Simulation summary

According to r2SCAN+rVV10, 1-octanethiol adsorbed on pristine Cu(111) (1.48 nm² surface unit cell) has a molecular ΔE_ads (negative for binding) of -1.64 eV.
According to HSE06-D3(BJ)//r2SCAN+rVV10, bis(ethylcyclopentadienyl)ruthenium adsorbed on a full inhibitor layer of (dimethylamino)dimethyl(3,3,3-trifluoropropyl)silane (bound by SiMe2(C2H4CF3)(NMe2) + H* → SiC5H10F3* + C2H7N; 0.7 per nm²) on methylated amorphous SiO2 (a model of SiOCH), with 2.8 Si-CH3 and 1.4 OH per nm² (1.45 nm² cell) (remark: not checked against measurements; one patch of a glass that a learned potential made; the slab may have a lower form) has a molecular ΔE_ads (negative for binding) of -0.80 eV.
According to r2SCAN+rVV10, (cyclopentadienyl)trimethoxohafnium adsorbed on amorphous HfO2 with 6.7 OH per nm² (1.19 nm² cell) (remark: not checked against measurements; one patch of a glass that a learned potential made) has a molecular ΔE_ads (negative for binding) of -2.90 eV.
According to optB88-vdW//r2SCAN+rVV10, trichloro(propyl)silane adsorbed on bare W(110) (1.13 nm² cell) (remark: not checked against measurements) has a molecular ΔE_ads (negative for binding) of -0.89 eV.
At the rev-vdW-DF2//r2SCAN+rVV10 level, tetrakis(dimethylamido)hafnium adsorbed on a full inhibitor layer of butanoic acid (bound by nPrCOOH + NH2* → C4H7O2* + NH3; 4.3 per nm²) on a-Si3N4 with 4.3 NH2/nm² and 4.3 NH/nm² (1.16 nm² surface unit cell) (remark: not checked against measurements; one patch of a glass that a learned potential made; the slab has a lower form) shows a molecular ΔE_ads (negative for binding) of -0.68 eV.
According to optB88-vdW//r2SCAN+rVV10, MoCl5 adsorbed on TiN(111) fully covered by NH groups sitting where the next N atoms would be (0.93 nm² surface unit cell) (remark: not checked against measurements; crowded by its periodic images; the adsorbed molecule is an ion) has a molecular ΔE_ads (negative for binding) of -2.12 eV.
According to rev-vdW-DF2//r2SCAN+rVV10, isopropoxodimethylaluminium adsorbed on pristine Ru(0001) (1.01 nm² surface unit cell) (remark: this method missed its lab check on desorption) has a molecular ΔE_ads (negative for binding) of -2.02 eV.